compound  case  theory  remark  quadrupole coupling C_Q of ¹⁷O [MHz]
InGaZnO4 quenched into the amorphous state at 3 K ps⁻¹  O atom (bonded to 2 Ga and 2 Zn; 3.27 Å from the defect) at an O vacancy holding one H (charge -1; as H on metal; the missing O was bonded to 2 In, 1 Ga and 1 Zn; nearest metals In at 1.3 Å, In at 2.1 Å, Ga at 2.3 Å, Zn at 2.7 Å and Ga at 3.4 Å)  HSE06 on r2SCAN geometries  such values missed their lab check; a learned potential made the glass; metals trap two of the electrons, and in HSE06 such forms are almost never as stable as charge +1  2.75
amorphous In-Ga-Zn oxide (In:Ga:Zn = 2:1:1)  O atom (bonded to 1 In, 1 Ga and 2 Zn; 2.62 Å from the defect) at interstitial H (charge -1; as H on metal; nearest metals In at 1.8 Å, Ga at 2.4 Å, In at 2.6 Å, In at 3.2 Å and Zn at 3.4 Å)  HSE06 on r2SCAN geometries  such values missed their lab check; a learned potential made the glass; usually not the lowest form at this charge; includes a lasting rearrangement of the glass; the sign means little, as η is near 1  -2.67